DFT results

Calculations on tetragonal MnGaGe (space group P4/nmm) (at a temperature of 300 K) with r2SCAN meta-GGA (remark: metallic, and in good metals electrons carry most of the heat; the lattice part leaves out scattering by electrons, so may be too high) yield an electronic contribution to the thermal conductivity (WF law, PBEsol, 300 K) of 8.3 W/(m K), a κ$_{lat}$ of 5.2 W/(m K), an isotopically pure lattice thermal conductivity of 5.2 W/(m K), a polycrystalline lattice thermal conductivity (100 nm grain size) of 3.8 W/(m K), a thermal diffusivity of the lattice of 2.1 mm²/s, a C$_{V}$ of 2.43 MJ/(m³ K) and a mode-heat-capacity-weighted average anharmonic linewidth as a percentage of frequency of 2.4.
With r2SCAN meta-GGA, we obtain for Ta2AlC MAX phase (space group P63/mmc) (at 300 K) (remark: metallic, and in good metals electrons carry most of the heat; the lattice part leaves out scattering by electrons, so may be too high) a κ$_{e}$ (Wiedemann–Franz, 300 K) of 55 W/(m K), a κ$_{lat}$ of 40 W/(m K), an isotopically pure lattice thermal conductivity of 40 W/(m K), a polycrystalline lattice thermal conductivity (100 nm grain size) of 19 W/(m K), a thermal diffusivity of the lattice of 17 mm²/s, a C$_{V}$ of 2.36 MJ/(m³ K) and a mode-heat-capacity-weighted average anharmonic linewidth as a percentage of frequency of 0.44. Experiment gives it a thermal conductivity of 28 W/(m K) (300 K).
Calculations on orthorhombic NbSn$_{2}$ (space group Fddd) (at a temperature of 300 K) with r2SCAN meta-GGA (remark: metallic, and in good metals electrons carry most of the heat; the lattice part leaves out scattering by electrons, so may be too high) yield a κ$_{e}$ (Wiedemann–Franz, 300 K) of 5.6 W/(m K), a κ$_{lat}$ of 2.2 W/(m K), an isotopically pure lattice thermal conductivity of 2.2 W/(m K), a polycrystalline lattice thermal conductivity (100 nm grain size) of 1.5 W/(m K), a thermal diffusivity of the lattice of 1.3 mm²/s, a C$_{V}$ of 1.77 MJ/(m³ K) and a mode-heat-capacity-weighted average anharmonic linewidth as a percentage of frequency of 6.8.
Calculations on Nb5Si3 (space group I4/mcm) (at 300 K) with r2SCAN meta-GGA (remark: metallic, and in good metals electrons carry most of the heat; the lattice part leaves out scattering by electrons, so may be too high) yield a κ$_{e}$ (Wiedemann–Franz, 300 K) of 29 W/(m K), a κ$_{lat}$ of 13 W/(m K), an isotopically pure lattice thermal conductivity of 13 W/(m K), a polycrystalline lattice thermal conductivity (100 nm grain size) of 7.5 W/(m K), a thermal diffusivity of the lattice of 5.6 mm²/s, a C$_{V}$ of 2.30 MJ/(m³ K) and a mode-heat-capacity-weighted average anharmonic linewidth as a percentage of frequency of 0.63.
With r2SCAN meta-GGA, we obtain for Ir3Si (space group I4/mcm) (at 300 K) (remark: metallic, and in good metals electrons carry most of the heat; the lattice part leaves out scattering by electrons, so may be too high) a κ$_{e}$ (Wiedemann–Franz, 300 K) of 9.3 W/(m K), a κ$_{lat}$ (a axis) of 5.0 W/(m K), a κ$_{L}$,b of 5.0 W/(m K) and a lattice part of the thermal conductivity along c of 4.9 W/(m K).
Calculations on alpha-V$_{3}$S (at a temperature of 300 K) with r2SCAN meta-GGA (remark: metallic, and in good metals electrons carry most of the heat; the lattice part leaves out scattering by electrons, so may be too high) yield a κ$_{e}$ (Wiedemann–Franz, 300 K) of 3.9 W/(m K), a κ$_{lat}$ of 11 W/(m K), an isotopically pure lattice thermal conductivity of 11 W/(m K), a polycrystalline lattice thermal conductivity (100 nm grain size) of 6.2 W/(m K), a thermal diffusivity of the lattice of 3.7 mm²/s, a C$_{V}$ of 2.89 MJ/(m³ K) and a mode-heat-capacity-weighted average anharmonic linewidth as a percentage of frequency of 0.86.
Calculations on full-Heusler Co$_{2}$FeSi (at a temperature of 300 K) with r2SCAN meta-GGA (remark: metallic, and in good metals electrons carry most of the heat; the lattice part leaves out scattering by electrons, so may be too high) yield an electronic contribution to the thermal conductivity (WF law, PBEsol, 300 K) of 100 W/(m K), a κ$_{lat}$ of 31 W/(m K), an isotopically pure lattice thermal conductivity of 32 W/(m K), a polycrystalline lattice thermal conductivity (100 nm grain size) of 22 W/(m K), a thermal diffusivity of the lattice of 9.4 mm²/s, a C$_{V}$ of 3.32 MJ/(m³ K) and a mode-heat-capacity-weighted average anharmonic linewidth as a percentage of frequency of 0.39.
Calculations on cubic TaW$_{7}$ (space group Im-3m) (at a temperature of 300 K) with r2SCAN meta-GGA (remark: metallic, and in good metals electrons carry most of the heat; the lattice part leaves out scattering by electrons, so may be too high) yield a κ$_{e}$ (Wiedemann–Franz, 300 K) of 170 W/(m K), a κ$_{lat}$ of 110 W/(m K), an isotopically pure lattice thermal conductivity of 140 W/(m K), a polycrystalline lattice thermal conductivity (100 nm grain size) of 45 W/(m K), a thermal diffusivity of the lattice of 45 mm²/s, a C$_{V}$ of 2.44 MJ/(m³ K) and a mode-heat-capacity-weighted average anharmonic linewidth as a percentage of frequency of 0.068.
Calculations on orthorhombic In$_{3}$GeO$_{6}$ (space group Cmc2$_{1}$) (at a temperature of 300 K) with r2SCAN meta-GGA (remark: metallic, and in good metals electrons carry most of the heat; the lattice part leaves out scattering by electrons, so may be too high) yield a κ$_{e}$ (Wiedemann–Franz, 300 K) of 23 W/(m K), an a-axis κ$_{ph}$ within one 100 nm crystallite of 2.3 W/(m K), a single-grain lattice thermal conductivity κ$_{l}$ (b axis, 100 nm grain) of 2.0 W/(m K) and a lattice thermal conductivity κ$_{L}$ of an individual 100 nm crystallite along the c axis of 3.1 W/(m K).
Calculations on hexagonal Y$_{5}$Ge$_{3}$ (space group P6$_{3}$/mcm) (at a temperature of 300 K) with r2SCAN meta-GGA (remark: metallic, and in good metals electrons carry most of the heat; the lattice part leaves out scattering by electrons, so may be too high) yield a κ$_{e}$ (Wiedemann–Franz, 300 K) of 5.9 W/(m K), a κ$_{lat}$ (a axis) of 3.9 W/(m K), a κ$_{L}$,b of 3.9 W/(m K) and a lattice part of the thermal conductivity along c of 3.6 W/(m K).
With r2SCAN meta-GGA, we obtain for D022 VNi$_{3}$ (at a temperature of 300 K) (remark: metallic, and in good metals electrons carry most of the heat; the lattice part leaves out scattering by electrons, so may be too high) a κ$_{e}$ (Wiedemann–Franz, 300 K) of 54 W/(m K), a κ$_{lat}$ (a axis) of 25 W/(m K), a κ$_{L}$,b of 25 W/(m K) and a lattice part of the thermal conductivity along c of 21 W/(m K).
Calculations on ZrGe (space group Pnma) (at 300 K) with r2SCAN meta-GGA (remark: metallic, and in good metals electrons carry most of the heat; the lattice part leaves out scattering by electrons, so may be too high) yield a κ$_{e}$ (Wiedemann–Franz, 300 K) of 27 W/(m K), a κ$_{lat}$ (a axis) of 19 W/(m K), a κ$_{L}$,b of 22 W/(m K) and a lattice part of the thermal conductivity along c of 12 W/(m K).
With r2SCAN meta-GGA, we obtain for τ-Co$_{23}$B$_{6}$ (at a temperature of 300 K) (remark: metallic, and in good metals electrons carry most of the heat; the lattice part leaves out scattering by electrons, so may be too high) an electronic contribution to the thermal conductivity (WF law, PBEsol, 300 K) of 29 W/(m K), a κ$_{lat}$ of 6.4 W/(m K), an isotopically pure lattice thermal conductivity of 6.4 W/(m K), a polycrystalline lattice thermal conductivity (100 nm grain size) of 4.5 W/(m K), a thermal diffusivity of the lattice of 1.7 mm²/s, a C$_{V}$ of 3.66 MJ/(m³ K) and a mode-heat-capacity-weighted average anharmonic linewidth as a percentage of frequency of 0.89.
With r2SCAN meta-GGA, we obtain for orthorhombic TaB (tantalum monoboride) (space group Cmcm) (at a temperature of 300 K) (remark: metallic, and in good metals electrons carry most of the heat; the lattice part leaves out scattering by electrons, so may be too high) a κ$_{e}$ (Wiedemann–Franz, 300 K) of 81 W/(m K), a κ$_{lat}$ (a axis) of 150 W/(m K), a κ$_{L}$,b of 120 W/(m K) and a lattice part of the thermal conductivity along c of 190 W/(m K).
Calculations on tetragonal YB$_{4}$ (yttrium tetraboride) (space group P4/mbm) (at a temperature of 300 K) with r2SCAN meta-GGA (remark: metallic, and in good metals electrons carry most of the heat; the lattice part leaves out scattering by electrons, so may be too high) yield a κ$_{e}$ (Wiedemann–Franz, 300 K) of 39 W/(m K), a κ$_{lat}$ of 42 W/(m K), an isotopically pure lattice thermal conductivity of 45 W/(m K), a polycrystalline lattice thermal conductivity (100 nm grain size) of 13 W/(m K), a thermal diffusivity of the lattice of 18 mm²/s, a C$_{V}$ of 2.35 MJ/(m³ K) and a mode-heat-capacity-weighted average anharmonic linewidth as a percentage of frequency of 0.49. Measurements on YB4 (P4/mbm) find a thermal conductivity of 29.2 W/(m K) (300 K).
Calculations on 1T-titanium(IV) telluride (at a temperature of 300 K) with r2SCAN+rVV10 (remark: metallic, and in good metals electrons carry most of the heat; the lattice part leaves out scattering by electrons, so may be too high) yield a κ$_{e}$ at room temperature (Wiedemann–Franz, r2SCAN) of 8.3 W/(m K), a κ$_{lat}$ (a axis) of 12 W/(m K), a κ$_{L}$,b of 12 W/(m K) and a lattice part of the thermal conductivity along c of 1.8 W/(m K).